Ti₂Pd₃/BP (110) Schottky contact / r²SCAN with HSE06 band edges (remark: this method failed its lab check) / ΦBn 1.25 eV / ΦBp 0.70 eV
HfPd₃/Si (001) Schottky contact / r²SCAN with HSE06 band edges (remark: this method failed its lab check) / ΦBn 0.58 eV / ΦBp 0.54 eV